Task: estimate the r2SCAN+rVV10 result for the reaction SiH3(nBu) → C4H11Si* + H* (by C-H scission, with the H going to the surface's N; SiH3(nBu) = butylsilane) on TiN (100), bare (1.16 nm² supercell).
Answer: d_TS(H–N) of the bond formed in the reaction 1.30 angstrom, d_TS(C–H) of the bond cleaved in the reaction 1.56 angstrom and lower bound on the saddle-point imaginary frequency 1394 cm^-1

Task: estimate the DFT (r2SCAN) result for an H atom (neighbours Ga at 1.79 Å (which has 3 O), Ga at 2.16 Å (4 O); nearest O at 2.32 and 2.51 Å; H at 0.910 Å) at an O vacancy holding two H (charge +1; as H2; the missing O was bonded to 4 Ga; nearest metals Ga at 1.9 Å, Ga at 2.2 Å, Ga at 2.3 Å, Ga at 2.3 Å and Ga at 3.3 Å) in non-crystalline In-Ga oxide of metal composition In:Ga = 1:2 (remark: not checked against measurements; a learned potential made the glass; this form is never the stable one in HSE06).
Answer: ¹H isotropic hyperfine coupling constant 118 MHz, smallest-magnitude principal value of the ¹H hyperfine tensor 94.0 MHz, A_mid(¹H) (hyperfine principal value of intermediate magnitude) 97.0 MHz and ¹H hyperfine coupling tensor principal component (largest in magnitude) 162 MHz

Q: What does PBEsol ΔSCF on r2SCAN+rVV10 geometries give for an N atom (bonded to 2 C and Si, and to Hf of the surface) of intact adsorbed SiMe3(NMe2) on a-HfO2 (6.7 OH/nm²) (coverage = 0.84/nm2) (remark: not checked against measurements; one small patch, and a learned potential made the glass)?
A: The ΔBE(N 1s) vs. N bonded to 2 C and 1 Si in Me3SiNMe2(g) is -0.35 eV.

Q: What does DFT (r2SCAN) give for an O atom (bonded to 1 In and 2 Ga; 3.28 Å from the defect) at interstitial H (charge +1; as a hydroxyl; nearest metals Ga at 2.4 Å, Ga at 2.6 Å, In at 2.7 Å, In at 2.8 Å and Ga at 2.9 Å) in amorphous InGaZnO4 (cooled at 270 K/ps) (remark: such values missed their lab check; a learned potential made the glass)?
A: The ¹⁷O quadrupole coupling C_Q (eQV_zz/h) is 5.57 MHz and the EFG tensor asymmetry is 0.49.

Q: What does rev-vdW-DF2 give for gaseous Hf(thd)3(NO3) (from the crystal with space group P-1, 2 formula units per primitive cell, an ordered model of a disordered crystal)?
A: The dipole moment is 4.98 D and the Hf-O bond length (avg.) is 2.179 angstrom.

Q: What does HSE06 on r2SCAN geometries give for a Zn atom (bonded to 4 O; 3.98 Å from the defect) at an O vacancy (charge 0; the missing O was bonded to 2 Ga and 1 Zn; nearest metals Ga at 1.4 Å, Ga at 1.5 Å, Zn at 2.1 Å, Ga at 2.8 Å and Ga at 3.7 Å) in amorphous In-Ga-Zn-O (In:Ga:Zn = 2:1:1) (remark: such values missed their lab check; a learned potential made the glass)?
A: The nuclear quadrupole coupling constant C_Q of ⁶⁷Zn is 29.5 MHz.

Task: estimate the RPBE result for Sb_Si at the (114)[1-10] symmetric tilt grain boundary in C11b MoSi2 (one impurity atom per 0.81 nm²) (remark: not checked against measurements).
Answer: segregation energy at the most stable site, relative to a substitutional site in bulk MoSi2 (negative = favorable segregation) -1.04 eV

Q: What does PBE0-D3(BJ) give for gaseous TiCl2(NMe2)2?
A: The min. d(Ti-Cl) (central atom–ligand) is 2.230 angstrom, the longest Ti-Cl bond length, centre to ligand is 2.241 angstrom, the Ti-N internuclear separation (center-ligand) is 1.848 angstrom, the q(Ti) of the central atom, IAO is 1.25 e and the net atomic charge of the central titanium atom by Bader partitioning is 2.07 e.